{"formula": "Ca2Ga3", "sg": "Immm, orthorhombic", "xc": "RPBE", "remark": "−0.49 eV on another face", "adsorption energy of H by RPBE [eV]": -0.21}
{"formula": "BaGe2Ru2", "sg": "Fddd, orthorhombic", "case": "(111)-oriented surface", "xc": "RPBE", "adsorption energy of H by RPBE [eV]": -0.798, "adsorption energy of CO by RPBE [eV]": -2.34, "adsorption energy of H less that of CO by RPBE [eV]": 1.54}
{"formula": "Mg7In2", "sg": "C2/m", "xc": "RPBE", "adsorption energy of H by RPBE [eV]": -0.06}
{"formula": "K2Pd2Ge", "sg": "R-3m", "case": "(0001) surface", "xc": "RPBE", "adsorption energy of H by RPBE [eV]": -0.09}
{"formula": "Ti8FeCu3", "sg": "P4/mmm", "case": "(106) surface", "xc": "RPBE", "adsorption energy of H by RPBE [eV]": -1.08}
{"formula": "As4MoTa3W", "sg": "Cm, monoclinic", "case": "(101)-oriented surface, slab: large", "xc": "RPBE", "adsorption energy of H by RPBE [eV]": -0.295}
{"formula": "Pd6S", "sg": "P-31c, trigonal", "xc": "RPBE", "adsorption energy of H by RPBE [eV]": -0.53, "adsorption energy of S by RPBE [eV]": -1.281, "adsorption energy of H less that of S by RPBE [eV]": 0.75}
{"formula": "Ga2SnTa5", "sg": "Fmmm, orthorhombic", "case": "(001)-oriented surface", "xc": "RPBE", "adsorption energy of H by RPBE [eV]": -0.876}
{"formula": "Ge4SeTe3", "sg": "P2/c, monoclinic", "case": "(010)-oriented surface", "xc": "RPBE", "remark": "relaxed again to a b axis 7% longer than its try's", "adsorption energy of H by RPBE [eV]": 0.90}
{"formula": "tau-B6Ni21Sc2", "case": "(111)-oriented surface", "xc": "RPBE", "adsorption energy of H by RPBE [eV]": -0.56, "adsorption energy of CH3 by RPBE [eV]": 0.56, "adsorption energy of H less that of CH3 by RPBE [eV]": -1.12}
{"formula": "LaTi2Ir2", "sg": "I4/mmm", "case": "(001) surface", "xc": "RPBE", "adsorption energy of H by RPBE [eV]": -0.643}
{"formula": "B2Ru", "sg": "Pmmn, orthorhombic", "case": "(110)-oriented surface", "xc": "RPBE", "adsorption energy of H by RPBE [eV]": -0.45}
{"formula": "OZr4", "sg": "R-3, rhombohedral", "case": "(11-26)-oriented surface", "xc": "RPBE", "adsorption energy of H by RPBE [eV]": -1.15}
{"formula": "Co3InN", "sg": "Pm-3m", "case": "(100) surface, slab: large", "xc": "RPBE", "adsorption energy of H by RPBE [eV]": -0.10, "adsorption energy of S by RPBE [eV]": -0.907, "adsorption energy of H less that of S by RPBE [eV]": 0.81}
{"formula": "AgIn4Ni", "sg": "P4/nbm, tetragonal", "case": "slab: large", "xc": "RPBE", "adsorption energy of H by RPBE [eV]": 0.168}
{"formula": "Tb2CuGe3", "sg": "Fmmm", "case": "(111) surface", "xc": "RPBE", "adsorption energy of H by RPBE [eV]": -0.19, "adsorption energy of CO by RPBE [eV]": -0.57, "adsorption energy of H less that of CO by RPBE [eV]": 0.38}